Simulation summary

Cu2Al3 (space group #164) | EAM (force field) (remark: without LO-TO splitting) | highest-frequency Γ mode without LO–TO splitting: 402 cm^-1